Simulation summary

Crystal & Space group & Case & Functional & Remark & Result \\
\hline
CaAl2Te4 & I422 & - & r²SCAN & - & G_H 12.64 GPa; Hill-averaged Young's modulus 33.06 GPa; C11 32.84 GPa; C12 28.23 GPa; C13 15.36 GPa \\
tetragonal Ba₃GeSe₄ & P4/mmm & - & MACE-MPA-0 (machine-learned potential) & - & heat of formation -1.48 eV atom⁻¹ \\
trigonal Bi₂Sb₄SeTe₈ & P3m1 & under +2.25% shear between [11̄00] and [112̄0] & HSE06+D3 & - & calculated direct gap E_g,dir 0.448 eV; strain energy E_s 1.112 meV per atom; shear component of the stress tensor 0.609 GPa \\
rhombohedral Mn₂Pd₄InBi & R3̄m & - & GGA-PBEsol & - & calculated E_gap 0.00 eV \\
triclinic C₆H₂B₂Cl₂O₄ & P1̄ & at 4 GPa & PBEsol+D3(BJ) & - & calculated E_gap 2.89 eV \\
orthorhombic ThSeF₂ & Pmmn & at the lattice parameters of ThSF₂ & HSE & - & calculated E_gap 3.54 eV \\
trigonal CdMg₂ZnS₄ & P3m1 & P3m1-ordered, unlike-pair fraction 30% & BLYP & doubtful: it includes the strain energy of another functional's geometry & total energy minus that of the P3m1 configuration in which 20% of pairs are unlike -0.329 meV per atom \\
orthorhombic V₆WMn & Cmmm & - & GGA-PBEsol & - & volume per atom 12.9 Å^3/atom \\
BaNiPb2 & Cmcm & - & r²SCAN & - & unit-cell parameter a 4.955 Å; b 18.90 Å; c-axis length 4.839 Å; density ρ 8.946 g cm⁻³; ⟨d_NN⟩ 2.870 Å; shortest Ba nearest-neighbour distance 3.619 Å \\
tetragonal Cs₂CdGeTe₄ & I4̄2m & - & HSE & - & volume per atom 40.0 Å^3/atom \\
rhombohedral MgSnC₂N₄ & R3̄m & - & WC & - & volume per atom 13.4 Å^3/atom \\
trigonal Ti₃Re₈Al & P3m1 & -1.5% (0001) biaxial strain & r²SCAN & - & volume per atom 15.8 Å^3/atom \\
rhombohedral AlAuF₆ & R3̄ & - & SevenNet-l3i5 (machine-learned potential) & - & volume per atom 12.7 Å^3/atom \\
triclinic Pb₄Cu₄TeSSe₄ & P1̄ & -2.4% (100) biaxial strain & vdW-DF3-opt2 & - & strain energy E_s 4.149 meV per atom; average in-plane normal stress (+ tensile, − compressive) -1.121 GPa \\
hexagonal CrFe₃ & P6̄m2 & - & BLYP & - & heat of formation 0.22 eV atom⁻¹ \\
tetragonal ZnGa₃ & P4/mmm & - & r²SCAN & - & volume per atom 16.9 Å^3/atom \\
tetragonal Ti₂FeIr₂CoAl₂ & P4̄m2 & - & MACE-MPA-0 (machine-learned potential) & - & heat of formation -0.78 eV atom⁻¹ \\
tetragonal Fe₆SnSi & P4/mmm & [110] axis strained uniaxially by +1.2% & MACE-MPA-0 (machine-learned potential) & - & volume per atom 12.5 Å^3/atom \\
wolframite-type GaNbO₄ & - & - & GGA-PBEsol & - & lowest zone-center optical phonon frequency (negative if imaginary) 135.7 cm-1; mean electronic dielectric constant ε_∞ 5.494; direction-averaged n(0) 2.344 \\
orthorhombic AlNbO₄ & P2₁2₁2 & -1% (100) biaxial strain & SevenNet-l3i5 (machine-learned potential) & - & strain energy E_s 1.982 meV per atom; average in-plane normal stress (+ tensile, − compressive) -3.022 GPa \\
Ti5Pt4NiGe5 & R3m & at 1.5 GPa & r²SCAN & - & volume per atom 16.9 Å^3/atom \\
monoclinic CdClI & C2/m & - & rev-vdW-DF2 & - & reciprocal of the direction-averaged inverse hole effective mass 0.842 m₀ \\
orthorhombic Mn₂N & Pbcn & collinear AFM, moments changing sign from one (100) plane to the next & optB88-vdW & - & total magnetic moment per atom 0.00 μ_B/atom \\
orthorhombic Bi₂S₃ & - & - & r2SCAN+rVV10 & - & reciprocal of the direction-averaged inverse hole effective mass 1.809 m₀ \\